Computed values

RbBaZnIO6 [F-43m] was studied in DFT-r2SCAN, where its calculated density equals 6.36 g/cm^3, its energy above the convex hull of competing phases equals 57 meV atom⁻¹ and its cohesive energy of the solid equals 3.74 eV atom⁻¹. K4IrCuSn9 [P4/nmm] was studied in r2SCAN+rVV10, where its calculated density equals 4.64 g/cm^3, its energy above the convex hull of competing phases equals 110 meV atom⁻¹ and its cohesive energy of the solid equals 3.27 eV atom⁻¹. Sr3SnNb8O24 [P-1] was studied in DFT-r2SCAN, where its calculated density equals 5.24 g/cm^3, its energy above the convex hull of competing phases equals 16 meV atom⁻¹ and its cohesive energy of the solid equals 6.54 eV atom⁻¹. Within r2SCAN+rVV10, In2GaAs3 [P3m1] is found to have a calculated density of 5.52 g/cm^3, an energy above the convex hull of competing phases of 29 meV atom⁻¹ and a cohesive energy of the solid of 3.28 eV atom⁻¹. Within DFT-r2SCAN, Y2Zr7N10 [P63/mmc] is found to have a calculated density of 6.56 g/cm^3, an energy above the convex hull of competing phases of 120 meV atom⁻¹, a cohesive energy of the solid of 6.87 eV atom⁻¹ and an electronic density of states at the Fermi level N(E_F) of 0.38 per eV per atom. KInB2N2 [P31m] was studied in DFT-r2SCAN, where its calculated density equals 2.68 g/cm^3, its energy above the convex hull of competing phases equals 76 meV atom⁻¹, its cohesive energy of the solid equals 5.12 eV atom⁻¹ and its electronic density of states at the Fermi level N(E_F) equals 0.21 per eV per atom. Nb4CN3 [P-6m2] was studied in DFT-r2SCAN, where its calculated density equals 8.03 g/cm^3, its energy above the convex hull of competing phases equals 89 meV atom⁻¹, its cohesive energy of the solid equals 7.04 eV atom⁻¹ and its electronic density of states at the Fermi level N(E_F) equals 0.41 per eV per atom. Within DFT-r2SCAN, Sr2Al2Ge2Te [R-3m] is found to have a calculated density of 4.43 g/cm^3, an energy above the convex hull of competing phases of 46 meV atom⁻¹ and a cohesive energy of the solid of 3.86 eV atom⁻¹. Ca20PbHgSn6As6Se18 [P-31m] was studied in r2SCAN+rVV10, where its calculated density equals 4.53 g/cm^3, its energy above the convex hull of competing phases equals 37 meV atom⁻¹ and its cohesive energy of the solid equals 4.33 eV atom⁻¹. ThIr2As [Cmcm] was studied in DFT-r2SCAN, where its calculated density equals 14.88 g/cm^3, its energy above the convex hull of competing phases equals 57 meV atom⁻¹, its cohesive energy of the solid equals 6.63 eV atom⁻¹ and its electronic density of states at the Fermi level N(E_F) equals 0.60 per eV per atom. Within DFT-r2SCAN, IrPt6CuSi4 [P-43m] is found to have a calculated density of 14.07 g/cm^3, an energy above the convex hull of competing phases of 32 meV atom⁻¹, a cohesive energy of the solid of 5.99 eV atom⁻¹ and an electronic density of states at the Fermi level N(E_F) of 0.28 per eV per atom. YCo3B2 [P6/mmm] (no spin) was studied in DFT-r2SCAN, where its calculated density equals 7.45 g/cm^3, its cohesive energy of the solid equals 5.50 eV atom⁻¹ and its electronic density of states at the Fermi level N(E_F) equals 0.55 per eV per atom.